DFT results

Compound  Symmetry  Case  Method  Remark  Result
PtPd3P  C2/m  point defect Ag_Pt, 1 in 6  r2SCAN  -  a-axis lattice constant 7.915 angstrom; lattice constant b 7.784 angstrom; lattice parameter c 5.312 angstrom; ⟨dNN⟩ (dopant site, 2-fold coordination) 2.613 angstrom; ΔV/V (per-atom volumes) 0.568 %
RhPt5Pd4  P4/mmm  (110) surface, 5.8 Å film  vdW-DF-C09  -  work function 5.41 eV
PbRuTeO6 (11-20) surface  P312  10.5 Å film  HSE03  -  net spin moment 0.11 Bohr magnetons per atom
Ti3InN  Pm-3m  point defect Zr_Ti, 4.17% Zr  r2SCAN  doubtful: the cells may differ in a second way, such as a distortion that only some of them made, so their differences needn't come from the stated change  ⟨dNN⟩ (dopant site, 2-fold coordination) 2.269 angstrom
Mg3Ir2ZnSi2  P3m1  point defect Cd_Mg (next to 4 Ir, 4 Mg and 3 Si), 1 in 12  PBEsol  -  density of states N(E) averaged over approximately EF ± 0.4 eV 0.239 states/eV per atom
Tl3InSc4O8  Pm  -  PBEsol  -  E_form -2.36 eV/atom
Sc2AlSi2  C2/m  Sb substituting for Si, 1 in 12  optB86b-vdW  -  density of states N(E) averaged over approximately EF ± 0.4 eV 0.458 states/eV per atom
MgPb3S2Se2  R-3m  (10-10) surface, 3.6 Å film  r2SCAN+rVV10  -  ionisation energy 4.64 eV
Nb3Te4  P6_3/m  point defect Br_Te (6-fold site), 1 in 16  r2SCAN+D3(BJ)  -  substitution energy -0.06 eV
Hf2SnS6  -  sheet  PBEsol  -  ionisation energy 6.54 eV
Sr3Ga4 (010) surface  Immm  9.4 Å film  r2SCAN  -  work function 2.91 eV
Cr2FeAl  F-43m  -  PBEsol  doubtful  volume per atom 11.5 Å^3/atom
Hg3Zn3Se2S2Te2  Cm  -  PET-OMat-S (machine-learned potential)  -  E_form -0.37 eV/atom
V15Co  Cmmm  neutral point defect v_V (site 4 of 7), 32-atom cell  r2SCAN  -  density of states N(E) averaged over approximately EF ± 0.4 eV 1.355 states/eV per atom
WMo2Se3Te3  Cm  -  r2SCAN+rVV10  -  mh* (harmonic average over directions) 1.185 mₑ
Ti4Co4Cu4Ga2AlIn  I-42m  -  PBEsol  -  E_form -0.34 eV/atom